First-principles data

Mn at the Σ5 (310)[001] symmetric tilt grain boundary in fcc Cu, substituting for Cu, 4.95 solute atoms per nm² | r²SCAN | nearest-neighbor Mn-Cu distance (shortest): 2.62 Å | Bader charge of the Mn solute: 0.83 e | GB expansion along the plane normal, referenced to the clean GB: 0.11 Å | manganese solute magnetic moment: 4.13 Bohr magnetons